Calculated properties

With PBEsol ΔSCF on r²SCAN+rVV10 geometries, we obtain for a Zr atom (bonded to 4 N) of gaseous tetrakis(dimethylamido)zirconium (Zr(NMe2)4) (molecule in vacuo) (remark: its lab check passed, but lacked some of these elements; its calibration, in a metal, may not carry over; less sure for a transition metal in a compound) a Zr 3d5/2 ionization potential (IP, relative to vacuum, aligned to one experimental line) of 184.93 eV.
Calculations on the elementary step SiBr* → Br* + Si* on the Si-terminated Mo₃Si(110) slab with harmonic transition-state theory on RPBE//rev-vdW-DF2 (remark: the saddle is mainly another motion than the bond's breaking) yield a decadic logarithm of the forward rate coefficient in s⁻¹ at 200 °C of 8.2, a decadic logarithm of the forward rate coefficient in s⁻¹ at 300 °C of 8.9, a decadic logarithm of the forward rate coefficient in s⁻¹ at 400 °C of 9.5 and a 300 °C reverse rate constant per site at unit coverages, log10(k/s⁻¹) of 8.7.